Ge(100)-(2×1) with two H atoms per dimer, one at each end, surface Ge atom (bonded to H and 2 Ge, and to In of the adsorbate; 0.2 Å above the adsorbate-free surface's top heavy atom) beside reacted InMe3 (split into C2H6In (on Ge) and CH3 (on Ge)), adsorbate coverage of 0.78 per nm² | r2SCAN+rVV10 (remark: other products may be lower) | d(Ge–H): 1.56 Å | length of the Ge–Ge bond: 2.45 Å | Ge(surface)-In(adsorbate) bond distance: 2.63 Å